Q: What does r²SCAN give for interstitial Ar in WC [P-6m2] (most stable site, Ar takes a site of C and pushes that atom out, Ar next to 6 W and 9 C, host C displaced off the lattice sites)?
A: The Bader charge on Ar is -0.41 e and the argon atomic volume V from Bader partitioning is 11.8 Å³.